strontium lutetium oxide (SrLu2O4) (Cmcm, No. 63), absolute temperature 300 K; r2SCAN meta-GGA; intragrain lattice thermal conductivity along a for a grain size of 100 nm: 9.6 W/(m K); lattice contribution to the thermal conductivity along b within one grain of size 100 nm: 4.8 W/(m K); lattice thermal conductivity κL of an individual 100 nm crystallite along the c axis: 3.9 W/(m K)